DFT results

ScTi3Pd12 (P4/mmm) by r2SCAN meta-GGA -> ⟨ε_2^inter⟩ (800–2500 nm) 23
Bi9I2 (P2_1/m) by r2SCAN+rVV10 -> ⟨ε_2^inter⟩ (800–2500 nm) 15